Within r²SCAN, GaSc2YO (space group P4/mmm) is found to have a shear elastic modulus of 59.7 GPa, a modulus of elasticity of 150 GPa, a Poisson ratio of 0.26, a ρ_calc of 4.93 g/cm3, a bulk modulus of 103 GPa and an A^U of 0.21. Within r²SCAN, Ag2YSr (space group P4/mmm) is found to have a per-atom electron population of the occupied Y(4d) states of 2.3, an occupied Y 4d band center relative to the Fermi level of -1.82 eV, a per-atom electron population of the occupied Ag(4d) states of 9.8 and an occupied Ag 4d band center relative to the Fermi level of -5.10 eV.